{"formula": "LaPdGa2", "sg": "Cmmm", "xc": "r²SCAN", "unscreened plasma energy of free electrons [eV]": 4.42, "least unscreened plasma energy over polarisations [eV]": 2.48, "lowest plasmon [eV]": 12.89, "plasmonic quality −ε1/ε2 at 633 nm": 0.28, "sunlight absorbed by an opaque piece [%]": 41, "daylight through a 10 nm film [%]": 34}